Calculated properties

* OH-terminated amorphous SiO2 (4.1 OH nm⁻²), reaction O-H* + Ru(EtCp)2 → O-Ru(EtCp)* + EtCpH (Ru(EtCp)2 = bis(ethylcyclopentadienyl)ruthenium) at a full inhibitor layer of acetylacetone (enol) (bound by Hacac → C5H7O2* + H*; 0.7 per nm²), 1.45 nm² periodic slab, gas held at 10 Pa: transition-state theory on HSE06-D3(BJ)//r2SCAN+rVV10 (remark: not checked against measurements; one patch of a glass that a learned potential made; the product can fall back, so it assumes a further step that takes 1 s; the slab has a lower form; with estimated vibrations) log10 of the net rate per site in s⁻¹ at 150 °C, for this reaction in the absence of competing ones -16.7, log10 of the net rate per site in s⁻¹ at 250 °C, for this reaction in the absence of competing ones -16.2, log10 of the net rate per site in s⁻¹ at 350 °C, for this reaction in the absence of competing ones -13.7
* Ru(0001) (clean surface), reaction Hf(NEtMe)4 → Hf(NEtMe)3* + NEtMe* (Hf(NEtMe)4 = tetrakis(ethylmethylamido)hafnium) at a full inhibitor layer of bis(dimethylamino)dimethylsilane (bound by SiMe2(NMe2)2 → SiC6H17N2* + ½ H2; 1.9 per nm²), less one molecule per cell,, 1.57 nm² periodic slab, gas held at 10 Pa: transition-state theory on optB88-vdW//r2SCAN+rVV10 (remark: not checked against measurements; an unconfirmed saddle; the product can fall back, so it assumes a further step that takes 1 s; with estimated vibrations) log10 of the net rate per site in s⁻¹ at 150 °C, for this reaction in the absence of competing ones -13.3, log10 of the net rate per site in s⁻¹ at 250 °C, for this reaction in the absence of competing ones -13.7, log10 of the net rate per site in s⁻¹ at 350 °C, for this reaction in the absence of competing ones -14.8
* Cu(111) (clean surface), reaction [C4H9S]* + Hf(MeCp)2Me(OMe) → Me* + [C4H9S]Hf(MeCp)2(OMe)* (Hf(MeCp)2Me(OMe) = methoxo(methyl)bis(methylcyclopentadienyl)hafnium) at a full inhibitor layer of butanethiol (bound by BuSH → C4H9S* + ½ H2; 6.1 per nm²), 1.48 nm² periodic slab, gas held at 10 Pa: transition-state theory on r2SCAN+rVV10 (remark: not checked against measurements; a higher saddle may lie on the way; a product has no bond to the surface, and might desorb; a surface atom is drawn up, over an unknown barrier; an inhibitor lifts off the surface, over an unknown barrier; from a constrained structure, not a true saddle; includes a rearrangement of the surface; the product can fall back, so it assumes a further step that takes 1 s; the top may be a constrained point on the way into the layer; with estimated vibrations) log10 of the net rate per site in s⁻¹ at 150 °C, for this reaction in the absence of competing ones -31.5, log10 of the net rate per site in s⁻¹ at 250 °C, for this reaction in the absence of competing ones -28.4, log10 of the net rate per site in s⁻¹ at 350 °C, for this reaction in the absence of competing ones -26.3
* a-Si3N4 with 4.3 NH2/nm² and 4.3 NH/nm², reaction N-H* + MoCl5 → N-MoCl4* + HCl at a full inhibitor layer of 1,2-ethanedithiol (bound by ethanedithiol + NH2* → C2H5S2* + NH3; 3.4 per nm²), less one molecule per cell,, 1.16 nm² periodic slab, gas held at 10 Pa: transition-state theory on HSE06-D3(BJ)//r2SCAN+rVV10 (remark: not checked against measurements; an unconfirmed saddle; its edge-sharing tetrahedra may be unusually reactive; one patch of a glass that a learned potential made; the reference layer relaxed to a lower form; the separated products may be too high; the slab has a lower form; with estimated vibrations) log10 of the net rate per site in s⁻¹ at 250 °C, for this reaction in the absence of competing ones -1.8, log10 of the net rate per site in s⁻¹ at 400 °C, for this reaction in the absence of competing ones -1.7, log10 of the net rate per site in s⁻¹ at 550 °C, for this reaction in the absence of competing ones -1.7
* OH-terminated amorphous Al2O3 (7.2 OH nm⁻²), reaction HfCpCl3 → Hf(C5H5)Cl2* + Cl* (with one of the surface's OH pulled off it and onto the Hf in the product's settled form; HfCpCl3 = trichloro(cyclopentadienyl)hafnium), 1.11 nm² periodic slab, gas held at 10 Pa: transition-state theory on HSE06-D3(BJ)//r2SCAN+rVV10 (remark: r2SCAN+rVV10 missed its lab check on sticking probabilities; includes a surface proton's move; one patch of a glass that a learned potential made; other bonds change too; the product can fall back, so it assumes a further step that takes 1 s; the saddle may be that of another motion; the slab has a lower form) log10 of the net rate per site in s⁻¹ at 150 °C, for this reaction in the absence of competing ones -5.2, log10 of the net rate per site in s⁻¹ at 250 °C, for this reaction in the absence of competing ones -4.3, log10 of the net rate per site in s⁻¹ at 350 °C, for this reaction in the absence of competing ones -3.7, log10 of the net rate per site in s⁻¹ at 450 °C, for this reaction in the absence of competing ones -4.6
* OH-terminated amorphous HfO2 (6.7 OH nm⁻²), reaction [C11H19O2]* + HfCl4 → Cl* + [C11H19O2]HfCl3* at a full inhibitor layer of 2,2,6,6-tetramethyl-3,5-heptanedione (enol) (bound by Hthd + OH* → C11H19O2* + H2O; 1.7 per nm²), 1.19 nm² periodic slab, gas held at 10 Pa: transition-state theory on optB88-vdW//r2SCAN+rVV10 (remark: not checked against measurements; an unconfirmed saddle; in the adsorbed product the ligand only bridges to the surface; one patch of a glass that a learned potential made; the product can fall back, so it assumes a further step that takes 1 s; with estimated vibrations) log10 of the net rate per site in s⁻¹ at 150 °C, for this reaction in the absence of competing ones -2.9, log10 of the net rate per site in s⁻¹ at 250 °C, for this reaction in the absence of competing ones -5.0, log10 of the net rate per site in s⁻¹ at 350 °C, for this reaction in the absence of competing ones -6.3
* W(110) (clean surface), reaction RuCpEt(CO)2 → Ru(C5H5)(CO)2* + Et* (RuCpEt(CO)2 = dicarbonyl(cyclopentadienyl)(ethyl)ruthenium), 1.13 nm² periodic slab, gas held at 10 Pa: transition-state theory on rev-vdW-DF2//r2SCAN+rVV10 (remark: this method missed its lab check on sticking probabilities; with estimated vibrations) log10 of the net rate per site in s⁻¹ at 150 °C, for this reaction in the absence of competing ones 4.2, log10 of the net rate per site in s⁻¹ at 250 °C, for this reaction in the absence of competing ones 4.2, log10 of the net rate per site in s⁻¹ at 350 °C, for this reaction in the absence of competing ones 4.1, log10 of the net rate per site in s⁻¹ at 450 °C, for this reaction in the absence of competing ones 4.1